* amorphous InGaZnO4 of low density (5.53 g/cm³), O atom (bonded to 1 In, 1 Ga and 1 Zn; 2.83 Å from the defect) (the higher in coupling of 2 such) at an O vacancy holding two H (charge 0; as two H on metals; the missing O was bonded to 3 In and 1 Ga; nearest metals Ga at 1.9 Å, In at 2.3 Å, In at 2.4 Å, In at 2.8 Å and In at 3.6 Å): LAK on r2SCAN geometries (remark: such values missed their lab check; a learned potential made the glass; includes a lasting rearrangement of the glass; the sign means little, as η is near 1) ¹⁷O QCC (C_Q) 3.78 MHz